DFT results

oxygen interstitial defect in a-In-Ga-O, In/Ga = 1/1, at a site where it rests at charge 0 as a peroxide ion, with O bonded to In at 2.19 Å, In at 2.24 Å, Ga at 2.33 Å, and O bonded to Ga at 1.87 Å, In at 2.36 Å by HSE06 (remark: a learned potential made the glass; not checked against measurements, and a related check on crystals missed; a single hole may be bound too weakly; one site in one model) => effective U of the defect -0.21 eV
O-O dimer formed by self-trapped holes (peroxide, defect charge +2) in a-InGaZnO4 at a reduced mass density of 4.75 g/cm³, on atoms within a few Å of an O site at the top of the valence band, originally bonded to Zn at 1.92 Å, Zn at 1.94 Å, In at 2.12 Å by HSE06 (remark: a learned potential made the glass; not checked against measurements, and a related check on crystals missed; a single hole may be bound too weakly; one site in one model; includes a lasting rearrangement of the glass) => effective U of the defect -0.55 eV
vacant O site near the boundary between non-crystalline ZrO2 and non-crystalline Al2O3, 5.6 Å into the amorphous ZrO2 from interface 2, at a site bonded to 3 Zr by HSE06 (remark: one site in one model; a nearby site is lower; a lower state of another sort isn't counted; the defect moves or rebonds away from this site; includes a wider rearrangement of the stack; not converged with the cell's size; a lower structure may be missing; this method missed its lab check) => effective correlation energy U for defect charge q = +1 0.64 eV
nitrogen incorporated in place of oxygen in an amorphous oxide of In, Ga and Zn in the atomic ratio 5:1:6, at an O site originally bonded to In at 2.03 Å, Zn at 2.05 Å, In at 2.09 Å, Zn at 2.44 Å by HSE06 (remark: a learned potential made the glass; not checked against measurements, and a related check on crystals missed; a single hole may be bound too weakly; one site in one model) => effective U of the defect -0.38 eV
interstitial O2 molecule in a-InGaZnO of composition In:Ga:Zn = 1:4:1, at a site beside a void where it rests at charge 0 as a triplet O2 molecule, with O bonded to no metal, and O bonded to In at 2.62 Å by DD-PBE0 (remark: a learned potential made the glass; not checked against measurements, and a related check on crystals missed; one site in one model; includes a lasting rearrangement of the glass) => effective U of the defect 0.51 eV
interstitial O2 molecule in a-InGaZnO of composition In:Ga:Zn = 10:1:1, at a site beside a void where it rests at charge 0 as a triplet O2 molecule, with O bonded to In at 2.64 Å, and O bonded to no metal by HSE06 (remark: a learned potential made the glass; not checked against measurements, and a related check on crystals missed; one site in one model; includes a lasting rearrangement of the glass) => effective U of the defect -0.09 eV
interstitial H near the interface of Al2O3 on As-terminated In0.5Ga0.5As(001), 1.6 Å into the In0.5Ga0.5As from interface 2, the lower As-terminated (001) face of In0.5Ga0.5As against Al2O3, bonded to 1 As at charge +1, bonded to 1 As at charge -1 by r2SCAN (remark: one site in one model; not converged with the cell's size; the same calculation in HSE06 missed its lab check) => effective correlation energy U for defect charge q = 0 -0.03 eV
interstitial O2 molecule in a-InGaZnO of composition In:Ga:Zn = 4:2:3, at a site beside a void where it rests at charge 0 as a triplet O2 molecule, with O bonded to no metal, and O bonded to In at 2.59 Å by r2SCAN (remark: a learned potential made the glass; not checked against measurements, and a related check on crystals missed; one site in one model; includes a lasting rearrangement of the glass) => effective U of the defect 0.26 eV
oxygen interstitial near the heterointerface of an amorphous Al2O3 film on amorphous InGaZnO4, 2.3 Å into the amorphous InGaZnO4 from interface 1, bonded to 2 O at charge +2, bonded to 2 Ga + 1 Zn at charge -2 by HSE06 (remark: one site in one model; includes a wider rearrangement of the stack; the defect moves or rebonds away from this site; not converged with the cell's size; this method missed its lab check) => effective correlation energy U for defect charge q = -1 -0.41 eV
Zn_Al near the a-Al2O3/a-InGaZn4O7 interface, 5.2 Å into the amorphous Al2O3 from interface 1, at a site bonded to 4 O by HISS (remark: one site in one model; the same calculation in HSE06 missed its lab check) => effective correlation energy U for defect charge q = 0 -0.45 eV
interstitially incorporated O2 molecule in amorphous gallium-zinc oxide (Ga:Zn molar ratio of 1:1), at a site beside a void where it rests at charge 0 as a triplet O2 molecule, with O bonded to no metal, and O bonded to no metal by HSE06 (relaxed in HSE06) (remark: a learned potential made the glass; not checked against measurements, and a related check on crystals missed; one site in one model; includes a lasting rearrangement of the glass) => effective U of the defect -0.77 eV
N_O in amorphous In-Zn oxide (In:Zn = 2:1), at an O site originally bonded to In at 2.13 Å, In at 2.17 Å, In at 2.18 Å, In at 2.24 Å by DD-PBE0 (remark: a learned potential made the glass; not checked against measurements, and a related check on crystals missed; a single hole may be bound too weakly; one site in one model) => effective U of the defect -0.53 eV
+2 charge state of a peroxide created by self-trapping of holes in a-Ga-Zn-O (Ga-to-Zn ratio of 5 to 1), on atoms within a few Å of an O site at the top of the valence band, originally bonded to Ga at 1.86 Å, Zn at 1.96 Å, Zn at 1.97 Å, Ga at 2.14 Å by HSE06 (relaxed in HSE06) (remark: a learned potential made the glass; not checked against measurements, and a related check on crystals missed; one site in one model) => effective U of the defect -0.25 eV
self-trapped holes (a peroxide at charge +2) in amorphous In-Ga oxide (In:Ga = 1:5), on atoms within a few Å of an O site at the top of the valence band, originally bonded to Ga at 1.77 Å, Ga at 1.81 Å by HSE06 (relaxed in HSE06) (remark: a learned potential made the glass; not checked against measurements, and a related check on crystals missed; one site in one model) => effective U of the defect -0.42 eV
nitrogen incorporated in place of oxygen in an amorphous oxide of In, Ga and Zn in the atomic ratio 2:2:1, at an O site originally bonded to Ga at 1.79 Å, In at 2.10 Å, In at 2.12 Å by HSE06 (relaxed in HSE06) (remark: a learned potential made the glass; not checked against measurements, and a related check on crystals missed; one site in one model) => effective U of the defect 1.17 eV
N_O in amorphous Ga-Zn oxide (Ga:Zn = 1:5), mean over sites by r2SCAN (remark: a learned potential made the glass; not checked against measurements, and a related check on crystals missed; a single hole may be bound too weakly) => effective U of the defect 0.59 eV
V_O near the m-HfO2(001)/a-SiO2 interface, 2.5 Å into the monoclinic HfO2 from interface 1, at a site bonded to 4 Hf by HISS (remark: one site in one model; the same calculation in HSE06 missed its lab check) => effective correlation energy U for defect charge q = +1 -0.11 eV, effective correlation energy U for defect charge q = 0 1.75 eV, effective correlation energy U for defect charge q = -1 0.46 eV
C_i near the SiO2/4H-SiC interface, polar (0001) and (000-1) faces, 0.9 Å into the amorphous SiO2 from interface 1, the Si face, (0001), of 4H-SiC against SiO2, bonded to 1 C + 1 O + 1 Si at charge +2, bonded to 1 C + 2 Si at charge -2 by HISS (remark: one site in one model; the defect moves or rebonds away from this site; the same calculation in HSE06 missed its lab check) => effective correlation energy U for defect charge q = +1 0.82 eV, effective correlation energy U for defect charge q = 0 0.77 eV, effective correlation energy U for defect charge q = -1 0.87 eV
vacant O site near the boundary between non-crystalline Al2O3 and non-crystalline In3GaZn2O8, 0.4 Å into the amorphous Al2O3 from interface 2, at a site bonded to 2 Al + 2 Zn by TASK (remark: one site in one model; a lower structure may be missing; the same calculation in HSE06 missed its lab check) => effective correlation energy U for defect charge q = +1 -1.93 eV
N on O's site in amorphous In-Zn oxide (In:Zn = 1:3), mean over sites by r2SCAN (remark: a learned potential made the glass; not checked against measurements, and a related check on crystals missed; a single hole may be bound too weakly) => effective U of the defect 0.24 eV
N_O in amorphous In-Ga oxide (In:Ga = 3:1), at an O site originally bonded to Ga at 1.95 Å, In at 2.14 Å, In at 2.26 Å, In at 2.45 Å by HSE06 (remark: a learned potential made the glass; not checked against measurements, and a related check on crystals missed; a single hole may be bound too weakly; one site in one model) => effective U of the defect -0.26 eV
interstitial H near the interface of Si3N4 with GaN of either polarity, 0.9 Å into the amorphous Si3N4 from interface 2, the N face, (000-1), of GaN against Si3N4, bonded to 1 N at charge +1, bonded to 1 Si at charge -1 by TASK (remark: one site in one model; the same calculation in HSE06 missed its lab check) => effective correlation energy U for defect charge q = 0 -3.83 eV
interstitial O in amorphous Ga-Zn oxide (Ga:Zn = 1:2), at a site where it rests at charge 0 as a peroxide ion, with O bonded to Zn at 1.97 Å, Ga at 2.21 Å, Zn at 2.24 Å, and O bonded to Zn at 1.93 Å, Zn at 2.00 Å by HISS (remark: a learned potential made the glass; not checked against measurements, and a related check on crystals missed; a single hole may be bound too weakly; one site in one model; includes a lasting rearrangement of the glass) => effective U of the defect -0.75 eV
an O vacancy near the interface of SiO2 on GaN(1-100), 4.3 Å into the amorphous SiO2 from interface 2, at a site bonded to 2 Si by HISS (remark: one site in one model; not converged with the cell's size; the same calculation in HSE06 missed its lab check) => effective correlation energy U for defect charge q = +1 -1.00 eV